MgZn3O4 (I-42m) by r2SCAN => volume per atom 11.8 Å³/atom
AgGaSiO5 (P1) by r2SCAN => volume per atom 13.2 Å³/atom
Fe2W2O9 (Cmc21) by r²SCAN+U => volume per atom 14.1 Å³/atom
Rb2NiAs2 (Cmcm) by r2SCAN => volume per atom 29.1 Å³/atom
Cs12CrAs14O4I4 (P1), spin-paired calculation by r²SCAN+rVV10 => volume per atom 37.3 Å³/atom
rock-salt ThC (Fm-3m) by PBEsol => volume per atom 18.6 Å³/atom
BaLa3O3 (P4/nmm) by r2SCAN => volume per atom 23.3 Å³/atom
La2Pd2S5 (C2/m) by r²SCAN+rVV10 => volume per atom 22.3 Å³/atom
Zn3HfO5 (Pc) by r2SCAN => volume per atom 11.5 Å³/atom
CoGaNbO6 (P21/c) by r²SCAN+U => volume per atom 10.1 Å³/atom
MgScAlSiN4 (Pc) by r2SCAN => volume per atom 11.4 Å³/atom
Pd2HfO5 (P2/m) by r2SCAN => volume per atom 11.8 Å³/atom
Fe2Co5Ga (P4/mmm) by PBEsol => volume per atom 11.0 Å³/atom
YbSiN2 (P21/c) by r2SCAN => volume per atom 12.5 Å³/atom
Mn2IrO6 (P-421m) by r²SCAN+U => volume per atom 9.8 Å³/atom
Bi3GaSe6 (C2) by r²SCAN+rVV10 => volume per atom 28.6 Å³/atom
Ta2VN5 (P63/mmc) by r2SCAN => volume per atom 10.7 Å³/atom
BiCu3O4 (I4/mmm) by r²SCAN+rVV10 => volume per atom 13.0 Å³/atom
LaYNiS5 (P4/nmm) by r²SCAN+rVV10 => volume per atom 19.7 Å³/atom
Be3AlCrVO8 (P21/m) by r²SCAN+U => volume per atom 8.4 Å³/atom
NaMn3CrSe5 (Ama2) by r2SCAN => volume per atom 20.0 Å³/atom
InRhTiO5 (R3m) by r2SCAN => volume per atom 11.9 Å³/atom
Ca2Ag2SiO5 (P4/nbm) by r2SCAN => volume per atom 14.1 Å³/atom
CaNi4O8 (F-43m), no spin by r2SCAN => volume per atom 10.9 Å³/atom
Sr2WO4S (P-1) by r2SCAN => volume per atom 18.3 Å³/atom
LaMg3N3 (P-31m) by r2SCAN => volume per atom 14.7 Å³/atom
NiCoSnS4 (P4/nmm) by r²SCAN+rVV10 => volume per atom 19.2 Å³/atom
half-Heusler LiMgAs by HSE06 => volume per atom 19.5 Å³/atom
Cd2NiO2(OH)2 (R-3m) by r2SCAN => volume per atom 10.2 Å³/atom
Pt2In2Te5 (P-3) by r²SCAN+rVV10 => volume per atom 29.8 Å³/atom
AlSnN (P3m1) by r²SCAN+rVV10 => volume per atom 15.7 Å³/atom
Al3Si4Sb3 (P3) by r²SCAN+rVV10 => volume per atom 25.5 Å³/atom